DFT results

At the r2SCAN meta-GGA level, an O atom (bonded to 1 In and 3 Ga; 3.21 Å from the defect) at an O vacancy holding one H (charge -1; as H on metal; the missing O was bonded to 3 In and 1 Ga; nearest metals Ga at 1.7 Å, In at 2.0 Å, In at 2.4 Å, In at 2.7 Å and In at 2.9 Å) in indium gallium oxide (amorphous, 1 In per 1 Ga) (remark: not checked against measurements; a learned potential made the glass; the structure isn't a minimum in HSE06; it may ionize in a larger cell; metals trap two of the electrons, and in HSE06 such forms are almost never as stable as charge +1; without the cell's charged background, about 0.2 eV higher per unit of positive charge; with the core hole its sign may differ) shows an initial-state O 1s binding-energy shift (relative to its element's mean in the defect-free film) of 0.11 eV and an initial-state O 1s binding-energy shift (relative to the same atom without the defect) of -0.11 eV.
According to r2SCAN meta-GGA, an O atom (bonded to 4 Zn; 3.22 Å from the defect) at an O vacancy holding one H (charge -1; as H on metal; the missing O was bonded to 2 Ga and 2 Zn; nearest metals Ga at 1.1 Å, Ga at 1.7 Å, Zn at 2.3 Å, Zn at 2.4 Å and Zn at 3.5 Å) in gallium zinc oxide (amorphous, 1 Ga per 1 Zn) (remark: not checked against measurements; a learned potential made the glass; metals trap two of the electrons; without the cell's charged background, about 0.2 eV higher per unit of positive charge; with the core hole its sign may differ) has an initial-state O 1s binding-energy shift (relative to its element's mean in the defect-free film) of -0.01 eV and an initial-state O 1s binding-energy shift (relative to the same atom without the defect) of 0.16 eV.